## Cd2Mg5Zn3Te10 (space group Pm)
GLLB-SC results
electron effective mass: 0.16 m_e

## CrMo<sub>3</sub>N<sub>4</sub> (space group P-6m2, No. 187), (11-20)-oriented surface, 4.2 Å thick layer
PBEsol results
remark: doubtful
work function: 4.2 eV

## orthorhombic BaSrFe4P3Br3 (space group Amm2, No. 38)
PBEsol results
density of states within about 0.4 eV of the Fermi level: 0.652 states/eV per atom
spin polarisation near the Fermi level: -25.78 %
largest spin moment on one atom: 2.327 μB
energy of mixing from Ba2Fe4P3Br3 and Sr2Fe4P3Br3 in the Amm2 structure: -13.52 meV/atom

## PtSc<sub>2</sub> (space group Pnma, No. 62), (001)-oriented surface, 16.5 Å thick layer
PBEsol results
work function: 2.5 eV